Computed values

1. Ca2Pt6Ge [C2/m], interstitial Cl: r2SCAN binding energy of one added Cl atom -0.96 eV, volume that one added Cl atom takes up 14.5 Å³, change of the cell's net moment with one Cl atom added 0.00 μB
2. Hf5Ge4 [No. 62], Cl interstitial: r2SCAN binding energy of one added Cl atom -1.81 eV, volume that one added Cl atom takes up 19.4 Å³, change of the cell's net moment with one Cl atom added 0.00 μB
3. scandium carbodiimide [No. 167], Cl interstitial: r2SCAN binding energy of one added Cl atom -1.02 eV, volume that one added Cl atom takes up 8.8 Å³, change of the cell's net moment with one Cl atom added 1 μB
4. Zr3RuO [Cmcm], interstitial Cl: r2SCAN (remark: with one O atom pushed out of its site, with the framework broken) binding energy of one added Cl atom -0.83 eV
5. MnNi7 [No. 225], Cl interstitial: r2SCAN binding energy of one added Cl atom -4.29 eV, volume that one added Cl atom takes up 21.4 Å³, change of the cell's net moment with one Cl atom added 0.27 μB
6. Y2Zr2N3 [No. 12], Cl interstitial: r2SCAN (remark: with one N atom pushed out of its site, with the framework broken) binding energy of one added Cl atom 1.26 eV
7. ScHf3N2 [No. 164], Cl interstitial: r2SCAN binding energy of one added Cl atom 0.74 eV, volume that one added Cl atom takes up 10.6 Å³, change of the cell's net moment with one Cl atom added 1.2 μB
8. NiSi64 [R-3m], interstitial Cl: r2SCAN (remark: may include the filling of a band, with the framework broken) binding energy of one added Cl atom -1.62 eV
9. wolframite-type ScNbO4 [P2/c], interstitial Cl: r2SCAN (remark: with the framework broken) binding energy of one added Cl atom -4.02 eV
10. Ge3Si13 [No. 1], Cl interstitial: r2SCAN (remark: may include the filling of a band, with the framework broken) binding energy of one added Cl atom -2.08 eV
11. MgHg3Te4 [No. 215], Cl interstitial: r²SCAN+rVV10 binding energy of one added Cl atom -0.02 eV, volume that one added Cl atom takes up 15.1 Å³, change of the cell's net moment with one Cl atom added 1 μB
12. FeCo10B3 [No. 225], Cl interstitial: r2SCAN (remark: with the framework broken) binding energy of one added Cl atom -1.97 eV
13. Ti4C3N [No. 221], Cl interstitial: r2SCAN (remark: with one C atom pushed out of its site, sensitive to the k-mesh, with the framework broken) binding energy of one added Cl atom -4.93 eV
14. Hf3Si [No. 86], Cl interstitial: r2SCAN binding energy of one added Cl atom 0.54 eV, volume that one added Cl atom takes up 13.9 Å³, change of the cell's net moment with one Cl atom added 0.00 μB
15. Zn2TeSe [No. 160], Cl interstitial: r²SCAN+rVV10 (remark: with the framework broken) binding energy of one added Cl atom -0.89 eV
16. Ir3Si2 [No. 164], Cl interstitial: r2SCAN (remark: with the framework broken) binding energy of one added Cl atom -5.28 eV
17. Ag2CuSbTe4 [No. 121], Cl interstitial: r²SCAN+rVV10 (remark: with the framework broken) binding energy of one added Cl atom 0.50 eV
18. TaW [Cmmm], interstitial Cl: r2SCAN binding energy of one added Cl atom -4.02 eV, volume that one added Cl atom takes up 19.0 Å³, change of the cell's net moment with one Cl atom added 0.00 μB
19. Sr2GeO4 [Pna21], interstitial Cl: r2SCAN (remark: with one O atom pushed out of its site) binding energy of one added Cl atom -1.95 eV, volume that one added Cl atom takes up 28.4 Å³
20. Zr10Si3Sb3 [P-62m], interstitial Cl: r2SCAN binding energy of one added Cl atom 2.42 eV, volume that one added Cl atom takes up 8.2 Å³, change of the cell's net moment with one Cl atom added 0.00 μB
21. InAlO2 [No. 166], Cl interstitial: r2SCAN (remark: with one O atom pushed out of its site, may include the filling of a band, with the framework broken) binding energy of one added Cl atom -2.90 eV
22. Sc5Zr3N8 [No. 166], Cl interstitial: r2SCAN (remark: with one N atom pushed out of its site, with the framework broken) binding energy of one added Cl atom -5.98 eV
23. Zr5O2N5 [No. 12], Cl interstitial: r2SCAN (remark: with one O atom pushed out of its site, with the framework broken) binding energy of one added Cl atom -3.41 eV
24. θ-CuAl2 [I4/mcm], interstitial Cl: r2SCAN binding energy of one added Cl atom -0.95 eV, volume that one added Cl atom takes up 28.1 Å³, change of the cell's net moment with one Cl atom added 0.00 μB